Relaxed structures from a DFT study of these cases:
- bulk polar (Pca21) Hf0.5Zr0.5O2; ordered alloy, stress-free
- bulk rock-salt TiN; stress-free
- a shorted capacitor of polar (Pca21) Hf0.5Zr0.5O2 (001) between N-ended TiN(111) electrodes; 10 cation planes thick, ordered alloy, rock-salt TiN strained to fit the film, abrupt single-domain model

They can include metastable forms, forms that only their symmetry keeps from distorting, and reference structures, such as a clean host or a free molecule. Many lattices were held, and may come from another functional. Learned potentials proposed many of the starting structures, and made any amorphous part.

A periodic stack of film and electrode (30 Hf, 60 N, 120 O, 50 Ti and 30 Zr atoms), relaxed in r2SCAN+rVV10 with its third lattice vector free:
290
Lattice="5.2453 0 0 0.0046 15.1053 0 1.2672 0.9414 39.9171" pbc="T T T"
Hf 5.084 4.914 0.056
Zr 2.528 7.76 0.061
O 0.647 6.738 0.413
O 3.297 1.083 0.524
O 0.666 1.686 0.456
O 3.329 6.003 0.603
O 0.706 11.74 0.582
O 3.224 11.151 0.927
O 1.3 9.108 1.085
O 3.961 13.719 1.14
O 1.351 4.062 1.237
O 1.326 14.168 1.162
O 3.963 3.631 1.254
O 3.936 8.743 1.28
Hf 0.129 7.725 2.412
Hf 0.119 12.685 2.45
Hf 0.131 2.643 2.484
Zr 2.794 5.033 2.541
Zr 2.725 15.105 2.454
Zr 2.687 10.022 2.59
O 1.92 6.786 3.013
O 4.537 0.927 3.067
O 1.897 1.716 3.089
O 4.585 5.971 3.084
O 4.494 11.025 3.214
O 1.824 11.754 3.185
O 3.865 3.598 3.74
O 1.208 4.046 3.728
O 1.138 9.049 3.714
O 3.801 13.697 3.674
O 1.164 14.105 3.687
O 3.824 8.626 3.752
Zr 2.406 2.649 5.028
Hf 5.047 4.968 5.016
Zr 2.4 7.676 5.025
Hf 5.007 10.021 5.035
Zr 2.391 12.724 5.011
Hf 5.024 15.039 4.981
O 3.235 5.91 5.549
O 3.246 0.897 5.582
O 0.609 1.678 5.611
O 0.617 6.705 5.63
O 3.229 10.966 5.631
O 0.619 11.742 5.68
O 1.311 9.061 6.246
O 3.965 13.673 6.23
O 1.313 14.112 6.231
O 3.961 3.603 6.258
O 1.315 4.028 6.253
O 3.948 8.624 6.264
Hf 5.365 2.653 7.531
Zr 2.745 4.987 7.544
Hf 5.366 7.694 7.533
Hf 5.367 12.727 7.53
Zr 2.747 15.06 7.529
Zr 2.736 10.028 7.551
O 4.529 0.92 8.141
O 1.907 1.71 8.107
O 4.533 5.95 8.132
O 1.91 6.743 8.109
O 1.898 11.778 8.143
O 4.527 10.992 8.157
O 3.834 3.601 8.773
O 1.189 4.036 8.771
O 3.833 8.637 8.776
O 1.184 9.068 8.772
O 3.831 13.676 8.763
O 1.19 14.114 8.763
Hf 5.026 15.047 10.046
Zr 2.4 2.644 10.063
Hf 5.024 4.972 10.052
Zr 2.403 7.678 10.063
Hf 5.023 10.013 10.054
Zr 2.4 12.717 10.062
O 3.238 0.891 10.633
O 3.238 5.92 10.629
O 3.239 10.962 10.642
O 0.608 1.684 10.655
O 0.607 6.718 10.652
O 0.611 11.754 10.669
O 3.956 3.595 11.296
O 1.309 4.034 11.293
O 3.956 8.633 11.293
O 1.311 9.067 11.29
O 3.959 13.67 11.289
O 1.312 14.108 11.291
Hf 5.369 2.658 12.574
Zr 2.748 4.984 12.585
Hf 5.366 7.69 12.566
Zr 2.743 10.026 12.58
Hf 5.368 12.732 12.569
Zr 2.749 15.064 12.58
O 1.914 1.719 13.14
O 1.915 6.751 13.133
O 1.91 11.788 13.148
O 4.541 0.909 13.169
O 4.542 5.941 13.166
O 4.539 10.985 13.175
O 3.841 3.592 13.82
O 1.195 4.039 13.819
O 3.835 8.634 13.809
O 1.189 9.072 13.809
O 3.841 13.67 13.813
O 1.192 14.112 13.818
Zr 2.398 2.641 15.108
Hf 5.02 4.967 15.092
Zr 2.401 7.665 15.088
Hf 5.021 10.011 15.077
Zr 2.397 12.726 15.09
Hf 5.019 15.056 15.092
O 3.209 0.858 15.629
O 0.584 1.715 15.648
O 3.214 5.89 15.622
O 0.586 6.739 15.646
O 3.216 10.945 15.635
O 0.598 11.77 15.672
O 3.945 3.581 16.348
O 1.296 4.048 16.347
O 3.952 8.621 16.326
O 1.297 9.072 16.323
O 3.939 13.659 16.341
O 1.303 14.114 16.347
Hf 5.388 2.656 17.603
Zr 2.761 4.985 17.614
Hf 5.38 7.662 17.578
Zr 2.737 10.024 17.567
Hf 5.372 12.734 17.581
Zr 2.759 15.072 17.624
O 1.989 1.8 18.029
O 1.984 6.818 18.028
O 4.62 0.826 18.051
O 4.609 5.861 18.057
O 4.58 10.921 18.078
O 1.931 11.806 18.132
O 3.849 8.602 18.84
O 1.237 9.089 18.849
O 3.893 3.564 18.874
O 1.234 4.072 18.88
O 3.87 13.618 18.876
O 1.209 14.105 18.868
Zr 2.394 7.626 20.044
Hf 4.997 10.018 19.968
Hf 5.004 15.091 20.044
Zr 2.407 2.652 20.07
Hf 5.004 5.003 20.076
Zr 2.365 12.707 20.096
O 3.066 0.705 20.228
O 5.7 1.903 20.282
O 3.063 5.726 20.259
O 5.67 6.947 20.251
O 3.128 10.819 20.395
O 5.656 11.872 20.476
O 3.896 3.56 21.428
O 1.253 4.137 21.442
O 3.877 8.669 21.425
O 1.133 9.219 21.429
O 3.89 13.612 21.42
O 1.246 14.212 21.377
O 2.055 6.965 22.246
O 4.701 0.7 22.263
O 2.103 1.927 22.269
Hf 5.426 2.514 22.324
O 4.666 5.758 22.283
Hf 5.389 7.572 22.304
O 2.044 12.049 22.333
Zr 2.793 15.208 22.339
Zr 2.777 5.128 22.445
Zr 2.661 10.171 22.353
Hf 5.421 12.718 22.428
O 4.495 10.968 22.913
N 3.278 9.334 24.447
N 6.011 13.98 24.444
N 5.92 1.949 24.543
N 3.391 3.464 24.474
N 0.821 4.905 24.52
N 5.901 7.929 24.489
N 3.351 6.379 24.574
N 0.987 10.97 24.557
N 3.432 12.59 24.574
N 3.296 15.507 24.563
Ti 4.333 10.923 24.893
Ti 4.192 1.928 25.418
Ti 1.64 3.423 25.411
Ti 4.289 4.922 25.406
Ti 1.605 6.432 25.383
Ti 4.187 7.934 25.434
Ti 4.277 14.004 25.436
Ti 1.567 15.508 25.409
Ti 1.592 9.449 25.464
Ti 1.716 12.49 25.457
N 5.096 9.457 26.725
N 2.49 1.926 26.779
N 5.115 3.431 26.79
N 2.498 4.918 26.802
N 5.121 6.42 26.788
N 2.475 7.932 26.779
N 2.504 10.973 26.787
N 5.158 12.516 26.785
N 2.499 14.016 26.8
N 5.124 15.518 26.784
Ti 3.388 9.51 27.929
Ti 5.95 10.988 27.937
Ti 6.001 1.915 28.01
Ti 3.372 3.427 27.999
Ti 5.984 4.927 27.992
Ti 3.36 6.428 28.002
Ti 6.015 7.938 27.987
Ti 3.391 12.476 27.97
Ti 6.007 14.023 27.994
Ti 3.367 15.515 28.01
N 4.226 7.95 29.145
N 1.602 9.462 29.129
N 4.236 10.977 29.136
N 4.248 1.914 29.188
N 1.625 3.426 29.187
N 4.247 4.933 29.178
N 1.614 6.437 29.166
N 1.628 12.489 29.156
N 4.261 13.996 29.174
N 1.637 15.507 29.185
Ti 2.47 7.963 30.344
Ti 5.085 9.469 30.321
Ti 2.491 10.938 30.314
Ti 5.112 12.455 30.338
Ti 2.487 1.904 30.367
Ti 5.113 3.433 30.361
Ti 2.5 4.949 30.366
Ti 5.124 6.446 30.36
Ti 2.524 13.996 30.366
Ti 5.151 15.503 30.367
N 6.009 1.927 31.58
N 3.368 3.433 31.588
N 5.991 4.94 31.615
N 3.353 6.447 31.587
N 5.977 7.954 31.577
N 3.344 9.463 31.571
N 5.979 10.954 31.561
N 3.373 12.453 31.555
N 6.014 13.985 31.604
N 3.386 15.491 31.609
Ti 4.206 7.942 32.793
Ti 1.557 9.443 32.792
Ti 4.2 10.958 32.805
Ti 1.616 12.475 32.85
Ti 4.25 1.873 32.861
Ti 1.597 3.417 32.905
Ti 4.284 4.912 32.92
Ti 1.6 6.401 32.909
Ti 4.344 14.017 32.966
Ti 1.713 15.443 32.985
N 5.083 3.359 33.836
N 5.09 6.516 33.848
N 5.105 12.414 33.833
N 2.579 13.889 33.797
N 5.205 15.562 33.801
N 2.471 1.957 33.869
N 2.563 4.948 33.86
N 2.453 7.955 33.914
N 5.083 9.467 33.883
N 2.458 10.965 33.897
Ti 3.337 9.471 35.429
Ti 6.017 1.729 35.513
Ti 3.416 3.362 35.49
Ti 3.374 6.342 35.489
Ti 5.975 7.883 35.487
Ti 5.961 11.042 35.458
Ti 3.316 12.631 35.461
N 4.193 11.04 36.098
N 4.286 4.884 36.151
N 4.215 7.93 36.18
N 1.59 9.473 36.169
N 1.669 3.278 36.264
N 1.611 6.421 36.299
N 1.633 12.468 36.335
N 4.267 14.033 36.254
N 1.627 15.426 36.276
N 4.293 1.934 36.353
Ti 6.17 4.801 37.072
Ti 3.42 15.483 37.051
Ti 5.958 13.908 37.232
O 4.791 15.261 38.523
O 5.034 4.819 38.645
O 2.264 4.9 38.592
O 5.211 12.722 38.604
O 2.205 14.734 38.573
O 4.786 9.844 38.734
Zr 3.685 3.799 39.828
Hf 5.898 11.188 39.814
Zr 3.718 13.725 39.818
Hf 6.263 15.99 39.897
